formula & symmetry & system & functional & result \\
\hline
intermetallic Fe$_{3}$PdNi$_{12}$ & P4/mmm & under +3% shear between [001] and [110] & r²SCAN & density of states within about 0.4 eV of the Fermi energy 0.738 states/eV per atom; spin polarization near the Fermi level -61.60 %; highest spin magnetic moment among all atomic sites 3.134 Bohr magnetons \\
TiIrGe (titanium iridium germanide) & Pnma & - & LDA+SOC & density of states within about 0.4 eV of the Fermi energy 0.700 states/eV per atom \\
Nb$_{2}$MoO$_{6}$ (niobium molybdenum oxide) & P$\bar{3}$1c & - & r²SCAN & density of states within about 0.4 eV of the Fermi energy 0.600 states/eV per atom; total energy with respect to the P$\bar{3}$1m configuration with 67% unlike-atom pairs -96.59 meV atom⁻¹ \\
intermetallic V$_{6}$MnCo & Cmmm & +1.5% (010) biaxial strain, out-of-plane dimension fixed & r²SCAN & density of states within about 0.4 eV of the Fermi energy 0.903 states/eV per atom; total energy per atom referenced to zero strain 9.002 meV atom⁻¹; mean biaxial stress (tension positive) 7.430 GPa \\
Ti2PtSiGe & I4/m & - & HSE & density of states within about 0.4 eV of the Fermi energy 0.412 states/eV per atom \\
In2BPAs2 & Pm & - & r2SCAN+rVV10 & density of states within about 0.4 eV of the Fermi energy 0.067 states/eV per atom \\
ordered SnSi$_{2.5}$Ge$_{1.5}$C$_{2}$ & R3m & at p = 1 GPa & GFN1-xTB (tight binding) & density of states within about 0.4 eV of the Fermi energy 0.234 states/eV per atom \\
VSn$_{3}$Se$_{8}$ (vanadium tin selenide) & P$\bar{3}$m1 & (0001) in-plane biaxial strain of -2.25% & r2SCAN+SOC & density of states within about 0.4 eV of the Fermi energy 0.267 states/eV per atom; highest spin magnetic moment among all atomic sites 1.599 Bohr magnetons; maximum absolute m$_{orb}$ over all atomic sites 0.044 Bohr magnetons \\
La$_{3}$Ag$_{2}$NiGa$_{2}$Sn & Cm & - & r2SCAN+rVV10 & density of states within about 0.4 eV of the Fermi energy 0.612 states/eV per atom; energy relative to the ordered Amm2 structure 3.714 meV atom⁻¹ \\
intermetallic V$_{10}$Ru & C2/m & - & HSE & density of states within about 0.4 eV of the Fermi energy 0.878 states/eV per atom \\
Tl$_{2}$CuMnCl$_{6}$ (thallium copper manganese chloride) & C2/m & 120° magnetic spiral & GGA-PBEsol & density of states within about 0.4 eV of the Fermi energy 0.170 states/eV per atom; highest spin magnetic moment among all atomic sites 3.722 Bohr magnetons \\
MgIn$_{5}$O$_{8}$ (magnesium indium oxide) & F$\bar{4}$3m & - & vdW-DF-cx & density of states within about 0.4 eV of the Fermi energy 0.078 states/eV per atom \\